First-principles data

formula	space group	case	functional	remark	result	measured
Pt2Si	P31m	Cr substituting for Pt (4-fold site), 1 in 18	DFT-PBEsol	-	lattice constant a 6.468 Å; lattice constant c 3.552 Å; mean distance from the doped site to its 4 nearest neighbours 2.471 Å; change in volume per atom -0.128 %	-
MgCu5O8	I-4m2, tetragonal	Au replacing Cu (AuCu) (4-fold site), 1-in-10 replacement	DFT-PBEsol	not the ground state	lattice constant a 5.868 Å; lattice constant c 8.423 Å; mean distance from the doped site to its 4 nearest neighbours 2.099 Å; change in volume per atom 3.022 %	-
Co2Ni2Cu3	R-3m	Pt substituting for Ni, 12.5% Pt	DFT-PBEsol	-	lattice constant a 2.487 Å; lattice constant c 43.03 Å; mean distance from the doped site to its 12 nearest neighbours 2.506 Å; change in volume per atom 1.961 %	-
ilmenite-type CaSnO3	-	Ag replacing Ca (AgCa), 1-in-8 replacement	DFT-r2SCAN	-	lattice constant a 5.495 Å; lattice constant c 15.31 Å; mean distance from the doped site to its 6 nearest neighbours 2.371 Å; change in volume per atom -0.182 %	-
Fe2Co3	I4/mmm, tetragonal	Cu replacing Co (CuCo) (8-fold site), 1-in-15 replacement	DFT-PBEsol	-	lattice constant a 2.794 Å; lattice constant c 13.98 Å; mean distance from the doped site to its 8 nearest neighbours 2.447 Å; change in volume per atom 0.249 %	-
NbSe4	C2/c	Zr substituting for Nb, 1 in 6	DFT-r2SCAN	-	lattice constant a 8.416 Å; lattice constant b 8.416 Å; lattice constant c 6.529 Å; mean distance from the doped site to its 8 nearest neighbours 2.754 Å; change in volume per atom 1.075 %	-
ZnGeO3	Pnma, orthorhombic	Ag replacing Zn (AgZn), 1-in-8 replacement	DFT-r2SCAN	-	lattice constant a 5.105 Å; lattice constant b 7.291 Å; lattice constant c 5.048 Å; mean distance from the doped site to its 4 nearest neighbours 2.209 Å; change in volume per atom 1.437 %	-
Y2ScZn	P4mm, tetragonal	Zr replacing Y (ZrY) (next to 1 Sc, 8 Y and 4 Zn), 1-in-16 replacement	DFT-r2SCAN	-	lattice constant a 3.452 Å; lattice constant c 8.604 Å; mean distance from the doped site to its 13 nearest neighbours 3.346 Å; change in volume per atom -1.351 %	-
ScAs	-	thin (001)-oriented layer, film thickness ~14 Å	DFT-PBEsol	-	lattice constant a 3.826 Å; mean distance to the nearest neighbour 2.671 Å; height between the outermost atoms 11.02 Å	-
HgSnBi2	-	(11-20) film, about 9 Å thick ({110} on the underlying cubic axes)	DFT-PBEsol	-	lattice constant a 7.470 Å; lattice constant b 7.611 Å; mean distance to the nearest neighbour 3.040 Å; height between the outermost atoms 7.025 Å	-
TiMo3Ga2C2	P3m1, trigonal	-	DFT-r2SCAN	-	lattice constant a 3.052 Å; lattice constant c 13.12 Å; density 7.834 g/cm³; mean distance to the nearest neighbour 2.267 Å; shortest distance between two atoms 2.096 Å	-
scheelite-type BaMoO4	I41/a, tetragonal	-	DFT-HSE06	-	lattice constant a 5.621 Å; lattice constant c 12.81 Å	a = 5.62, c = 12.82 Å (scheelite, X-ray diffraction)
half-Heusler ErNiSb	-	Si replacing Sb (SiSb), 1-in-8 replacement	DFT-PBEsol	-	lattice constant a 6.217 Å; mean distance from the doped site to its 4 nearest neighbours 2.616 Å; change in volume per atom -1.614 %	-
Y2SSe2	Cmcm, orthorhombic	-	DFT-r2SCAN	-	lattice constant a 3.969 Å; lattice constant b 13.07 Å; lattice constant c 9.534 Å	-
Zr2Ni2Au	P4/mbm, tetragonal	-	DFT-r2SCAN	-	lattice constant a 7.000 Å; lattice constant c 3.315 Å; density 10.16 g/cm³; mean distance to the nearest neighbour 2.576 Å; shortest distance between two atoms 2.459 Å	-
ordered LiSn0.5Ge0.5S2	Cm, monoclinic	Ga replacing Ge (GaGe), 1-in-4 replacement	DFT-r2SCAN	-	lattice constant a 8.449 Å; lattice constant b 9.092 Å; lattice constant c 5.992 Å; mean distance from the doped site to its 4 nearest neighbours 2.276 Å; change in volume per atom 0.186 %	-
D022 TiAl3	I4/mmm, tetragonal	Mo replacing Al (MoAl) (site 2 of 2), 1-in-27 replacement	DFT-r2SCAN	-	lattice constant a 3.847 Å; lattice constant c 8.482 Å; mean distance from the doped site to its 12 nearest neighbours 2.785 Å; change in volume per atom 0.261 %	-
BiSeO3Cl	P212121, orthorhombic	Te replacing Se (TeSe), 1-in-4 replacement	DFT-HSE06	-	lattice constant a 6.760 Å; lattice constant b 8.013 Å; lattice constant c 8.723 Å; mean distance from the doped site to its 3 nearest neighbours 1.875 Å; change in volume per atom 0.922 %	-
Ti4C3O	Cmmm, orthorhombic	Ge replacing C (GeC) (site 2 of 2), 1-in-12 replacement	DFT-r2SCAN	-	lattice constant a 6.211 Å; lattice constant b 8.749 Å; lattice constant c 3.078 Å; mean distance from the doped site to its 6 nearest neighbours 2.358 Å; change in volume per atom 4.316 %	-
CoGaGe	-	thin (110)-oriented layer, ~10 Å thick, indexed on the ordered crystal's axes	DFT-PBEsol	-	lattice constant a 3.940 Å; lattice constant b 5.572 Å; mean distance to the nearest neighbour 2.388 Å; height between the outermost atoms 7.911 Å	-
SrCu4Sn	F-43m, cubic	Mn replacing Cu (MnCu), 1-in-16 replacement	DFT-r2SCAN	-	lattice constant a 7.399 Å; mean distance from the doped site to its 6 nearest neighbours 2.634 Å; change in volume per atom 1.437 %	-
FeCo2Ni2	Cm, monoclinic	-	DFT-PBEsol	-	lattice constant a 4.244 Å; lattice constant b 2.450 Å; lattice constant c 10.22 Å; density 9.182 g/cm³; mean distance to the nearest neighbour 2.450 Å; mean distance from Ni to its 12 nearest neighbours 2.457 Å	-
Zr2TiC2	C2/m, monoclinic	-	DFT-r2SCAN	-	lattice constant a 10.41 Å; lattice constant b 4.702 Å; lattice constant c 6.445 Å	-
CsBiSTe	R3m, rhombohedral	-	DFT-HSE06	-	lattice constant a 4.385 Å; lattice constant c 25.56 Å; density 5.870 g/cm³; mean distance to the nearest neighbour 3.099 Å; mean distance from Te to its 3 nearest neighbours 3.107 Å	-